the reaction CH3OH* → CH3* + OH* on Rh(211) precovered with 1.7 (Cp) per nm², 1.78 nm² cell by RPBE//rev-vdW-DF2 (remark: the layer rearranges into a higher form than its reference, and a lower one may exist; the search may have missed a lower arrangement of the layer; the clean surface's cell may differ in width) → change in apparent activation energy relative to the clean surface, both measured from the gas phase 0.63 eV
Ru(dmbd)(CO)3(ads) → Ru(CH3C(CH)C(CH2)CH3)(CO)3(ads) + H(ads) on Ru(10-15) bearing 5.9 CO per square nanometre, 1.69 nm² cell, dmbd: 2,3-dimethylbutadiene by RPBE//rev-vdW-DF2 (remark: the clean surface was searched harder than the layer) → change in apparent activation energy relative to the clean surface, both measured from the gas phase 1.70 eV